DFT results

When CaNbF7 (#11) is calculated with r²SCAN, the shear modulus of elasticity is 26.2 GPa, the Young modulus is 69.2 GPa, the Poisson's ratio σ is 0.32, the crystallographic density D_x is 4.07 g/cm^3, the inverse volume compressibility is 63.6 GPa and the universal anisotropic index is 1.9. We ran r²SCAN on TaRhIrZn (#119) and found that its shear modulus of elasticity is 103 GPa, its Young modulus is 272 GPa, its Poisson's ratio σ is 0.32, its crystallographic density D_x is 15.3 g/cm^3, its inverse volume compressibility is 255 GPa and its universal anisotropic index is 0.80.